First-principles data

[LAK on r²SCAN geometries] amorphous InGaZnO4 of low density (5.53 g/cm³), O atom (bonded to 1 Ga and 2 Zn; 3.15 Å from the defect) at an O vacancy holding one H (charge +1; as H on metal; the missing O was bonded to 1 In, 1 Ga and 2 Zn; nearest metals Ga at 1.9 Å, Zn at 2.0 Å, In at 2.3 Å, Zn at 2.6 Å and Ga at 3.5 Å) (remark: such values missed their lab check; a learned potential made the glass): quadrupole coupling C_Q of ¹⁷O = 4.26 MHz
[rev-vdW-DF2] OH-terminated α-cristobalite SiO2(101) with 4.9 single Si-OH groups per nm², band of the O-H stretch of hydrogen-bonded OH bonded to Si (the higher in wavenumber of 2 such; one mode per cell) at the reacting site after the step O-H* + SiMe2(NMe2)2 → O-SiMe2(NMe2)* + HNMe2, supercell cross-section 1.6 nm² (remark: the product may have lower forms): mean length of the stretching bonds = 0.989 Å